Calculated properties

r2SCANh gives Ruddlesden–Popper Sr3Ti2O7 (space group I4/mmm) an E_form of -3.42 eV per atom.

r2SCAN+rVV10 predicts that LiAu2P (space group I4_1/amd) has a ρ_calc of 9.10 g/cm3, a decomposition energy ΔE_d (compound minus competing phases) of -24 meV/atom and a cohesive energy of 3.59 eV per atom.

vdW-DF3-opt2 predicts that RaBiO2Br (space group C2/m) has an E_form of -1.98 eV per atom.

DFT (PBE) predicts that Ta2Ni2Os (space group I4/mmm) has a volume per atom of 14.4 A^3/atom.

DFT (PBE) predicts that YSbF8 (space group C2/c) has a total magnetic moment per atom of 0.00 Bohr magnetons per atom.

r2SCAN+rVV10 gives PbAl2S4 (space group I422) (spin polarisation off) a volume per atom of 22.9 A^3/atom.

r2SCAN+rVV10 predicts that Se3I2Br2 (space group P-1) has an E_form of 0.00 eV per atom.

r2SCAN+U predicts that Ni2MoO6 (space group P-31m) has an E_form of -1.27 eV per atom.

r2SCAN+rVV10 gives Li2BaTe2 (space group Pnma) a volume per atom of 28.9 A^3/atom.

DFT (r2SCAN) predicts that CaFeOS (space group P63mc) has an E_form of -1.90 eV per atom.

r2SCAN+rVV10 predicts that Sr2Mn3P3F (space group P4/nmm) has a volume per atom of 18.8 A^3/atom.

DFT (r2SCAN) predicts that PbSb2O6-type MnSb2O6 has a ρ_calc of 5.99 g/cm3, a decomposition energy ΔE_d (compound minus competing phases) of 41 meV/atom and a cohesive energy of 4.47 eV per atom.